Computed values

MgTiO3 (P-1), (001) surface, 10.1 Å film by PBEsol+U (remark: doubtful: it includes the strain energy of another functional's geometry) → specific surface energy 0.71 J m-2
Cd8S4SeTe3 (Pm), O substituting for S (site 2 of 4), 1 in 8 by r2SCAN+D4 → computed largest energy gap near the Fermi level 0.213 eV, computed gap between the highest occupied and lowest unoccupied levels 0.213 eV
tetragonal IN₃Rb₂ (100) surface (P4/mbm, #127), 6.2 Å film by r2SCAN → IP 5.56 eV
hexagonal As₂NiTb₂ (P6₃/mmc, #194), Co_{Ni} center, 1 in 6 by PBEsol → substitutional energy 0.54 eV
triclinic AlGaMgS₂Se₂ (P1, #1) by r2SCAN → enthalpy of mixing ΔH_mix from the P1 end members MgGa₂S₂Se₂ and MgAl₂S₂Se₂ 1.229 meV/atom
tetragonal Ge₃Ni₂Zr (I4/mmm, #139), Sn_{Ge} center (7-fold site), 1 in 12 by HSE06 → substitutional energy 0.54 eV
orthorhombic ordered Hf₀.₂₅Ti₁.₇₅N (010) surface (Imm2, #44), 10.4 Å film by r2SCAN → density of states within about 0.2 eV of the Fermi energy 0.681 states/eV per atom
NiAs-type titanium monoselenide, Nb_{Ti} center, 1 in 18 by r2SCAN → a-axis lattice constant 3.427 angstrom, c lattice constant 6.761 angstrom, average bond length at the dopant site (6 nearest neighbors) 2.647 angstrom, change in cell volume per atom 0.197 %
cubic AgAlHfPd (110) surface (F4̄3m, #216), 6.8 Å film by rev-vdW-DF2 → specific surface energy 1.63 J m-2
monoclinic Co₄Ge₄Zr₃ (C2/m, #12), Fe_{Co} center, 1 in 12 by MACE-MPA-0 (machine-learned potential) → substitutional energy 0.32 eV
ZrRh3Zn2 (P-3m1), neutral Zn-on-Zr antisite, 36-atom cell, from the pure elements by HSE06 (remark: doubtful: it includes the strain energy of another functional's geometry) → E_f 1.73 eV
tetragonal Al₁₀MnRu₅ (I4mm, #107) by PET-OMat-S (machine-learned potential) → volume per atom 13.9 Å3/atom